At the r2SCAN with spin–orbit coupling level, holes in C7H6CuIN4 (C2) (remark: The undoped crystal's own electrons and holes change the coefficient by 10 μV/K or more up to 10¹⁸ per cm³ at 900 K, and the second set's often at heavier doping and lower temperature too. Those values hang on the gap, and on giving electrons and holes the same relaxation time. r2SCAN usually makes a gap too narrow. HSE06 gives these bands a gap of 2.79 eV; The holes are so heavy that they may hop rather than move in bands, which the calculation assumes) shows a S (600 K, doping 1e+18 cm⁻³) of 755 uV/K, a S (600 K, doping 1e+19 cm⁻³) of 557 uV/K, a S (600 K, doping 1e+20 cm⁻³) of 358 uV/K and a S (600 K, doping 1e+21 cm⁻³) of 158 uV/K.
According to HSE06 with spin–orbit coupling, holes in CaAgBiF6 (P42nm) (remark: The holes are so heavy that they may hop rather than move in bands, which the calculation assumes) has a S (600 K, doping 1e+18 cm⁻³) of 820 uV/K, a S (600 K, doping 1e+19 cm⁻³) of 621 uV/K, a S (600 K, doping 1e+20 cm⁻³) of 422 uV/K and a S (600 K, doping 1e+21 cm⁻³) of 220 uV/K.
At the DFT (r2SCAN) level, Be4Si2O7(OH)2 (Cmc2_1, #36) shows a highest polar longitudinal optical phonon frequency of 3734 cm^-1.
According to DFT (r2SCAN), GaAl3N4 (Pm) has an elastic tensor component C44 of 129 GPa, an elastic tensor component C55 of 114 GPa, an elastic tensor component C66 of 114 GPa, an elastic tensor component C15 of 0.0 GPa, an elastic tensor component C25 of -1.2 GPa and an elastic tensor component C35 of 0.7 GPa.
According to r2SCAN+U, NiFeO(PO4) (Pnma, #62) has a one-dimensional rms displacement of Ni atoms at 298 K of 0.069 Å, a one-dimensional rms displacement of Fe atoms at 298 K of 0.070 Å, a one-dimensional rms displacement of P atoms at 298 K of 0.064 Å and a one-dimensional rms displacement of O atoms at 298 K of 0.086 Å.
At the DFT (r2SCAN) level, MgBe2As2 (P-3m1) shows a strongest IR peak position of 433 cm^-1, an absolute infrared intensity of the most intense band of 1263 km/mol, a total IR intensity of 2827 km/mol and a highest polar longitudinal optical phonon frequency of 506 cm^-1.
According to DFT (r2SCAN), InAlP2 (I-42d) (remark: signs depend on the cell's orientation) has a r63 (ionic) of 0.25 pm/V and a r41 (ionic) of 0.42 pm/V.
According to r2SCAN with spin–orbit coupling, holes in Cd2TeS (R3m) (remark: The undoped crystal's own electrons and holes change the coefficient by 10 μV/K or more up to 10¹⁹ per cm³ at 600 K and up to 10¹⁹ at 900 K, and the second set's often at heavier doping and lower temperature too. Those values, of which some even have their sign reversed, hang on the gap, and on giving electrons and holes the same relaxation time. r2SCAN usually makes a gap too narrow. HSE06 gives these bands a gap of 0.59 eV) has a S (300 K, doping 1e+18 cm⁻³) of 393 uV/K, a S (300 K, doping 1e+19 cm⁻³) of 214 uV/K, a S (300 K, doping 1e+20 cm⁻³) of 81 uV/K and a S (300 K, doping 1e+21 cm⁻³) of 21 uV/K.
At the DFT (r2SCAN) level, BaSrMgTeO6 (F-43m) shows a maximum phonon frequency of 758 cm^-1, a mean phonon frequency of 329 cm^-1, a Debye temperature from the first moment of the phonon density of states of 631 K, a largest gap in the vibrational density of states (VDOS) of 79 cm^-1, a zero-point energy correction of 61.1 meV atom⁻¹ and a constant-volume specific heat capacity at 298 K of 0.416 J/(g K).
At the DFT (r2SCAN) level, KDP-type monoammonium arsenate shows a n (E ⊥ c) of 1.599 and a refractive index for polarisation parallel to the c-axis of 1.511. When it is measured, the refractive index is 1.5777 (at 589 nm, in the basal plane) and the refractive index is 1.5081 (single crystal, along c).
According to DFT (r2SCAN), Gd2VO4(AsO4) (I-4m2, #119) (temperature: 300 K) has a lattice thermal conductivity of 8.3 W m⁻¹ K⁻¹, a lattice thermal conductivity κ_pure of isotopically pure material of 8.4 W m⁻¹ K⁻¹, a phonon thermal conductivity for a grain size of 100 nm of 5.4 W m⁻¹ K⁻¹, a lattice contribution to the thermal diffusivity of 3.7 mm²/s, an isochoric heat capacity Cv of 2.26 MJ/(m³ K) and a heat-capacity-weighted phonon–phonon linewidth in per cent of frequency of 1.6.
According to DFT (r2SCAN), HgCr2S4 (Fd-3m) has a Hg-projected mean phonon frequency of 68 cm^-1, a Cr-projected mean phonon frequency of 234 cm^-1 and a S-projected mean phonon frequency of 271 cm^-1.